DFT results

Formula	Space group	Method	Calculated E_g [eV]
Sr9Bi3N2	P4/mmm	r²SCAN+rVV10	0.0